| compound | functional | result |
|---|---|---|
| Im-3m Nb(110) on P63/mmc Tm(0001), fit 4 | r2SCAN+rVV10 | work of separation 3.15 J/m²; shortest distance across 2.87 Å; contact potential 1.21 eV |
| Ba2ZnN2 (001) (I4/mmm) on top of BaCl2 (100) (Pnma) | r2SCAN+rVV10 | work of separation 0.306 J/m²; shortest distance across 3.25 Å; interface dipole -0.965 eV |